ordered Sn0.5Ge0.5 (space group Cm), neutral Li_i center, 36-atom cell, Sn-rich / SG4 (remark: doubtful: it includes the strain energy of another functional's geometry) / E_form: -0.48 eV
CdZn4S2Te3 (11-20) (space group R3m), 8.3 Å film / DFT-LDA / calculated electronic band gap: 1.54 eV